Simulation summary

| Compound | System | Functional | Remark | Vacuum level difference between the polar faces (positive minus negative) [eV] |
|---|---|---|---|---|
| polar o-phase (Pca21) ZrO2 (101) film with 4 layers of metal ions and vacuum on both sides | polar axis c, with 1 × (OH⁻ added on the positive face and H⁺ added on the negative face) per 37 Å² cell | r2SCAN on r2SCAN+rVV10 geometries | not checked against measurements; sensitive to the arrangement of H | -0.19 |
| polar o-phase (Pca21) HfO2 (001) film with 6 layers of metal ions and vacuum on both sides | polar axis c, with 2 × (OH⁻ added on the positive face and H⁺ added on the negative face) per 26 Å² cell, faces named by its polarization as cut | r2SCAN on r2SCAN+rVV10 geometries | not checked against measurements; the film left that phase as it relaxed, and what it became depends on the search; sensitive to the arrangement of H | 0.00 |
| a free-standing (100) film of 8 cation layers cut from polar orthorhombic (Pca21) Hf0.5Zr0.5O2 | polar axis c, Hf and Zr in alternate planes, with 2 H2O taken up on each face per 26 Å² cell | PBEsol on r2SCAN+rVV10 geometries | not checked against measurements; sensitive to the arrangement of H | -0.40 |